Computed values

Q: What does DFT-LDA give for Pb2CaB2Se6 (C2/m)?
A: The effective mass of electrons is 0.30 m_e.

Q: What does HSE06+D3(BJ) give for XeC₂O₄F₂ (C2/m)?
A: The effective mass of electrons is 2.24 m_e.

Task: estimate the DFT (r2SCAN) result for Y₂Cd₃O₆ (R3m) (lattice fixed to that of Mg₃Y₂O₆).
Answer: effective mass of electrons 0.31 m_e

Q: What does DFT-LDA give for C9H9ClO3 (P21) (at 0.5 GPa) (remark: doubtful)?
A: The effective mass of electrons is 5.02 m_e.

Q: What does DFT (r2SCAN) give for Mg₅CaSe₆ (C2/m) (under biaxial strain of +1.6% in the (100) plane)?
A: The effective mass of electrons is 0.36 m_e.

Q: What does hybrid DFT (HSE06) give for Zn₂BePbS₄ (P3m1) (lattice fixed to that of PbBeZn₂Se₄)?
A: The effective mass of electrons is 1.07 m_e.

Task: estimate the DFT (PBEsol) result for HfAl₂BaO₆ (I-42m).
Answer: effective mass of electrons 1.75 m_e

Task: estimate the DFT (PBEsol) result for CuTeBiSe (R3m) (remark: doubtful: the gap is so narrow that the bands may be inverted).
Answer: effective mass of electrons 0.36 m_e

Task: estimate the DFT (PBEsol) result for Zn₂TlKAs₂ (P-3m1).
Answer: effective mass of electrons 0.04 m_e

Q: What does DFT (PBEsol) give for rhombohedral TaBiBa₂O₆?
A: The effective mass of electrons is 0.48 m_e.

Task: estimate the DFT-LDA result for Sn4TeS7 (P3m1).
Answer: effective mass of electrons 0.40 m_e

Q: What does DFT (r2SCAN) give for MnSc₂GeO₆ (R3)?
A: The effective mass of electrons is 0.57 m_e.

Task: estimate the hybrid DFT (HSE06) result for Sn₃N₄ (Pnma).
Answer: effective mass of electrons 0.13 m_e

Q: What does DFT (PBEsol) give for orthorhombic TaLaO₄ (uniaxial [100] strain of +3%)?
A: The effective mass of electrons is 1.00 m_e.

Task: estimate the GLLB-SC result for AlAsO4 (C2221) (-3% biaxial strain in the (001) plane).
Answer: effective mass of electrons 0.63 m_e

Q: What does vdW-DF-cx give for Sr2NiWO6 (I4/m) (+2% uniaxial strain along [001], other dimensions held) (remark: doubtful)?
A: The effective mass of electrons is 0.84 m_e.